* aqueous cleavage of the Si-C bond of Si(OH)3-CH2Cl (a cluster model of a low-k film, as made or after a plasma) by acid hydrolysis with H3O⁺, reactants plus 3 explicit H2O, etchant conc. 1 M, direct non-adduct route: ωB97M-V/C-PCM//B3LYP-D4 (remark: this method missed its lab check; the change with temperature is unreliable; probably too high, as the hydronium must stay beside the bond) log10 k (Eyring, per bond, k in s⁻¹, 80 °C, 1 M etchant) -18.2, log10 k (Eyring, per bond, k in s⁻¹, 160 °C, 1 M etchant) -14.4
* wurtzite AlN (P63mc), C on N's site, charge 0, spin 1/2, about Cs symmetry, nucleus: Al with 3 N at 1.87 to 1.89 Å and 1 C at 2.03 Å, 2.03 Å from the atom with the most spin: HSE06 ²⁷Al quadrupolar coupling constant 8.93 MHz, quadrupolar asymmetry parameter η<sub>Q</sub> 0.29, ∫(ρ↑ − ρ↓) dV over the atom's Voronoi cell 0.080 electrons, s contribution to the site's PAW-sphere spin magnetisation 0.007 electrons, p-orbital spin population in the atom's PAW sphere 0.038 electrons, d contribution to the site's PAW-sphere spin magnetisation 0.015 electrons
* gaseous SeCl(NHMe), name: chloro(methylamido)selenium: PBE0-D3(BJ)//ωB97X-D3(BJ) (remark: not checked against measurements) IP_vert 8.80 eV, IP_ad 8.31 eV, adiabatic electron affinity (anion is a weakly bound complex of fragments) 1.81 eV, vertical photodetachment energy of the anion (loosely associated fragments) 3.86 eV
* SiO<sub>2</sub>(0001) (α-quartz, 9.7 geminal SiOH/nm²), etch step (*O)2Si(OH)2 + H2O(g) + NH3(g) → (*O)Si(OH)3 + *OH + NH3(g) (H2O breaking the Si-O back bond, with NH3 as the proton's relay), A<sub>cell</sub> = 1.44 nm²: RPBE//r2SCAN+rVV10 (remark: r2SCAN+rVV10 missed its lab check on barriers) activation barrier relative to the adsorbed reactants 1.98 eV, TS energy relative to isolated reactants 1.46 eV, reverse barrier height measured from the adsorbed product state 0.31 eV
* V_Si near the interface of SiO<sub>2</sub> on the polar faces of 4H-SiC, 3.2 Å from interface 1 toward the 4H-SiC bulk, Si face (0001) of 4H-SiC in contact with SiO<sub>2</sub>, C-coordinated site, CN = 4: HSE06 (remark: one site in one model) net spin moment, q = -2 2 Bohr magnetons, shortest C-C distance across the vacancy in charge state -2 3.33 Å, max. Hirshfeld spin per atom (C, q = -2) 0.45 Bohr magnetons
* Ni<sub>3</sub>Si (Pm-3m, no. 221), Ni-rich by 0.2 at.%: r2SCAN + transition-state theory with r2SCAN vibrations (remark: this method missed its lab check on diffusion in compounds; uses lower magnetic states in which it wasn't relaxed) E<sub>a</sub>(D<sub>f</sub>.u., 300 °C) for net transport of whole formula units, non-tracer 3.27 eV, log10 of the mass-transport (not tracer) diffusion coefficient of whole formula units in cm²/s at 100 °C -46.0, log10 of the mass-transport (not tracer) diffusion coefficient of whole formula units in cm²/s at 300 °C -30.6, log10 of the mass-transport (not tracer) diffusion coefficient of whole formula units in cm²/s at 400 °C -26.3, pre-exponential factor of the net-transport (non-tracer) diffusion coefficient of whole formula units 0.01 cm²/s, V<sub>a</sub> of D<sub>f</sub>.u. (net-transport diffusivity of whole formula units, not tracer) 0.90 atomic volumes
* bare Ir(111) surface, C atom (in CO; bonded to O, and to Ir of the surface; one of 2 alike) of reacted W(CO)6 (split into C4O4W (on Ir) and 2 × CO (on Ir)), surface coverage 0.98 nm⁻²: r2SCAN on r2SCAN+rVV10 geometries (remark: other products may be lower) initial-state Bader charge of C (no core hole) 1.01 e, C Bader charge (core-hole state, incl. hole charge) 0.29 e, ΔN<sub>Bader</sub> of the adsorbate (core-hole state minus ground state, overestimates charge transfer) 1.14, highest minus lowest initial-state C 1s core-level shift (CLS) among like atoms 0.06 eV
* LaZnGa (P63/mmc), r2SCAN structure: r2SCAN with spin–orbit coupling Sharvin conductance per unit area through the (0001) plane 0.184 ×10¹⁵ S/m², Sharvin conductance per unit area through the (10-10) plane 0.241 ×10¹⁵ S/m², Sharvin conductance per unit area through the (11-20) plane 0.249 ×10¹⁵ S/m², Sharvin conductance per unit area through the (10-11) plane 0.248 ×10¹⁵ S/m²
* O vacancy holding one H in amorphous Ga-Zn oxide (Ga:Zn = 1:5), H attached to Zn (1.72 Å) and a second Zn (1.80 Å), 2.75 Å from the closest O, charge state q = -1: r2SCAN (remark: a learned potential made the glass; this method's wavenumbers just missed their lab check) harmonic ν<sub>max</sub> of H 1415 1/cm, Bader atomic charge of H -0.46 e
* free-standing HfO<sub>2</sub> slab (parent phase: tetragonal P42/nmc, orientation: (001), cation layers: 6), indexed with a = 3.6 Å, b = 3.6 Å, c = 5.2 Å, coverage of 2 NH<sub>3</sub> per 25 Å² on each surface: r2SCAN on r2SCAN+rVV10 geometries (remark: not checked against measurements) energy of the parent bulk crystal relative to the bulk monoclinic (P21/c) phase 147.5 meV per cation
* nitrogen substituting for oxygen in amorphous InGaZnO<sub>4</sub> with a low density of 4.75 g/cm³, first shell of the O site before the defect is introduced: Ga at 1.82 Å, In at 2.15 and 2.16 Å: DD-PBE0 (remark: a learned potential made the glass; not checked against measurements, and a related check on crystals missed; one site in one model) reaction energy ΔE for V_O (charge 0) + ½N<sub>2</sub> → filled site (charge -1) with E<sub>F</sub> at the conduction band minimum (negative if favourable) -0.53 eV, reaction energy ΔE for V_O (charge +2) + ½N<sub>2</sub> → filled site (charge -1) with E<sub>F</sub> at the conduction band minimum (negative if favourable) -2.35 eV
* Ta<sub>4</sub>N<sub>3</sub> (I4/mmm, no. 139), vacancy-mediated migration of Ni, ordered alloy, substitutional on the Ta site, paired with a Ta vacancy: r2SCAN (remark: not checked against measurements) solute–vacancy binding energy (positive = attractive) 0.42 eV
* gas-phase reaction SiCl2(NH2Me) → SiCl2 + MeNH2: a collision-limit estimate on r2SCAN-D4//PBE0-D3(BJ) (remark: not checked against measurements) upper-bound log10 k(p→∞) at 200 °C, with k in s⁻¹ 5.6, upper-bound log10 k(p→∞) at 300 °C, with k in s⁻¹ 7.7, upper-bound log10 k(p→∞) at 400 °C, with k in s⁻¹ 9.2
* gaseous Rh(MeCp)(CO)2⁻, doublet, anion of: dicarbonyl(methylcyclopentadienyl)rhodium: ωB97X-D3(BJ) minimum Hirshfeld spin population on a single CO ligand 0.13, highest integrated spin density on one carbonyl ligand (Hirshfeld partitioning) 0.20
* bimolecular gas-phase addition step HCl + WO<sub>2</sub>Cl<sub>2</sub> → WO(OH)Cl<sub>3</sub>: transition-state theory with Eckart tunneling on ωB97M-V//ωB97X-D3(BJ) (remark: not checked against measurements; part of the path wasn't followed, so the barrier may be higher; may be far slower at low pressure) log10 per-collision reaction probability (HPL, 100 °C) -9.4, log10 per-collision reaction probability (HPL, 200 °C) -8.4, log10 per-collision reaction probability (HPL, 300 °C) -7.6, log10 per-collision reaction probability (HPL, 400 °C) -7.1
* bare Co(0001) surface, O atom (in CH3O2S; bonded to S, and to Co of the surface) of reacted MeSO3H (split into CH3O2S (on Co) and OH (on Co)), surface coverage 1.19 nm⁻²: RPBE ΔSCF on r2SCAN+rVV10 geometries (remark: its lab check passed, but had no case like this; other products may be lower) O 1s BE (vs. E<sub>F</sub>, one-point calibration to experiment) 530.86 eV